First-principles data

r²SCAN-D4/SMD//B3LYP-D4 predicts that the aqueous cleavage of the Si-O bond of Si(OH)2-O in the ring Si(OH)2O(SiH2O)2 (a cluster model of strained SiO2) by two HF (3 further explicit waters, etchant at 1 mol/L, its parts already together, associative path) (remark: this method missed its lab check) has a complexation free energy at 25 °C (reactant complex minus separated reactants) of 15.8 kJ mol⁻¹, a G(TS1) − G(separated reactants) for Si–F formation at 25 °C of 48.7 kJ mol⁻¹, a Gibbs free energy of the intermediate (adduct) relative to the separated reactants at 25 °C of 33.3 kJ mol⁻¹, a Gibbs free energy ΔG at 25 °C of the second transition state, involving cleavage of the Si–O bond and 3 hydrogen transfers, referenced to infinitely separated reactants of 40.6 kJ mol⁻¹ and a relative Gibbs energy of the post-reaction complex (25 °C, separated reactants as zero) of -5.9 kJ mol⁻¹. HSE gives Sn_P in InAl3P4 (P-43m) (an ordered alloy) a closest tin–aluminum distance, charge state +2 of 2.64 Å, a magnitude of the Sn displacement from its lattice site for defect charge +2 of 0.35 Å, a closest tin–aluminum distance, charge state +1 of 2.60 Å, a magnitude of the Sn displacement from its lattice site for defect charge +1 of 0.24 Å, a closest tin–aluminum distance, charge state 0 of 2.57 Å and a magnitude of the Sn displacement from its lattice site for defect charge 0 of 0.10 Å. rev-vdW-DF2 gives Mo(CH3C(CH2)(CH3)N)((CH3)3CN)(N(CH3)2)2 adsorbed on Si-terminated Mo5Si3(110) a net atoms-in-molecules (AIM) charge of the adsorbate of -2.28 e, a ΔWF on adsorption, 1.68 nm² per adsorbate of -1.17 eV and a highest harmonic wavenumber of the adsorbate of 3107 cm^-1. HISS gives a Si dangling bond (backed by two Si and one Ge, a centre of the Pb family) near the interface of SiO2 layer on Si0.5Ge0.5(001) strained to match silicon in-plane (0.9 Å into the Si0.5Ge0.5 from interface 1, total charge 0, reaction: Si• + HCl → Si-Cl + H) (remark: one path at one site in one model; not checked against measurements) a reaction energy ΔEr with non-interacting reactants and non-interacting products of 0.63 eV. HSE06 ΔSCF on r²SCAN+rVV10 geometries predicts that an O atom (bonded to C, and to Hf of the surface) of intact adsorbed CO2 on pristine monoclinic HfO2(001) (coverage 0.95 per nm²) (remark: its lab check passed, but had no case like this; the surface is metastable, as it has a lower form) has an EB(O 1s) (adsorbate-free surface E_vac = 0, calibrated to one experimental line) of 538.06 eV and a binding energy offset of the oxygen 1s photoemission peak from the substrate's own peak of 2.02 eV. CCSD(T)//ωB97X-D3(BJ) predicts that the gas-phase dissociative ionization e⁻ + BMe3(NMe3) → BMe2(NMe3) + CH3⁺ + 2 e⁻ (remark: not checked against measurements) has a 0 K thermochemical limit for the reaction of 13.85 eV. r²SCAN molecular dynamics gives the recoil ejection of ZnCl2 from the surface of OH-bearing amorphous InGaZnO4 in reconstructed form, with HCl added at 6.9 per nm² (kick along the outward normal to the group ZnCl2 as a whole, which has 2 Zn-Cl bonds to the surface and whose Zn lies 2.13 Å below the highest atom, 1.16 nm² cell at 0 K, one trajectory after a recoil of 2.843 eV) (remark: may be off, as the trajectory didn't conserve energy well; a learned potential made the glass) a net restoring force F acting on the recoiling ZnCl2 at 26.8 fs of 1.37 eV/Å, a net restoring force F acting on the recoiling ZnCl2 at 55.3 fs of 1.47 eV/Å, a net restoring force F acting on the recoiling ZnCl2 at 92.8 fs of 1.08 eV/Å, a net restoring force F acting on the recoiling ZnCl2 at 140.8 fs of 0.63 eV/Å, a net restoring force F acting on the recoiling ZnCl2 at 202.3 fs of 0.19 eV/Å and a net restoring force F acting on the recoiling ZnCl2 at 271.3 fs of 0.06 eV/Å. rev-vdW-DF2 predicts that atomic S on the Si-terminated ZrSi2(021) surface (axes c < a < b, 1.6 S atoms/nm², most stable site) has a maximum displacement of the host atoms of 0.31 Å and a deformation energy E_def of the host lattice of 0.25 eV. r²SCAN+rVV10 on rev-vdW-DF2 geometries gives an ordered monolayer of the phosphonic acid C8H19O3P (R-PO(OH)2 → RPO3H* + H*, R = octyl, H* on a surface anion) on unfunctionalized GaN(10-10) (3.04 molecules per nm², 1 per cell) (remark: not checked against measurements; protons moved, so the layer isn't quite the equation's product) a per-molecule reaction energy ΔEr (from the uncoated surface and gaseous reactant, ΔEr < 0 favorable) of -6.14 eV. r²SCAN+rVV10 gives polar orthorhombic (Pca21) ZrO2 with Er on 6.25% of the cation sites and compensating vacancies on 1.56% of the O sites ((111) film at +2% biaxial strain, one quasi-random Zr30Er2O63 cell, uniform polarization reversal with oxygen crossing the cation planes, through Pbcm) (remark: this method missed its lab check; real films switch at far lower fields) an intrinsic coercive field for forward switching, from the steepest slope of the energy path of 16.5 MV/cm and a theoretical intrinsic coercivity from the steepest slope of the polarization-reversal path, backward of 15.4 MV/cm. r²SCAN on r²SCAN+rVV10 geometries gives a surface Ti atom (bonded to H and 9 Ti; 0.1 Å below the adsorbate-free surface's top heavy atom) beside reacted HCOOH (split into CHO2 (on Ti) and H (on Ti)) on bare Ti(0001) surface (coverage 0.84 per nm²) (remark: other products may be lower) a ground-state QTAIM charge of Ti of 0.04 e and a Bader charge on core-ionised Ti, counting the hole's positive charge of -0.55 e. r²SCAN+rVV10 gives a single Ga adatom on bare β-Si3N4(0001) (remark: the adatom is metastable, as it's lower once it enters or rearranges the surface; the surface is metastable, as it has a lower form) a d(ad–N), shortest, most stable site of 2.06 Å, a height above the topmost atom of the clean surface at the most stable adsorption site of 1.30 Å, a Bader charge at the lowest-energy site of 0.56 e and an adatom local spin magnetic moment, magnitude, by Hirshfeld analysis at the energetically most favorable site of 0.53 μ_B.